Calculations on a sheet of HfNCl (Pmmn) (2 layers) with HSE03 yield a calculated bandgap of 3.05 eV. Experiment gives bulk HfNCl (β, R-3m) a band gap of 3.5 eV (indirect, approximate).

Calculations on gallium(III) telluride (Cc) with DFT-PBE yield a V/N of 32.9 Å³/atom.